CAN-type AlPO4 at 380 K and 8 bar by PBE-D3(BJ) → relative energy (quartz form = 0) 10.4 kJ/mol per T